{"formula": "MgNa2Se4Sn", "sg": "No. 82", "xc": "r2SCAN+D3(BJ)-ATM", "computed direct band gap [eV]": 2.273}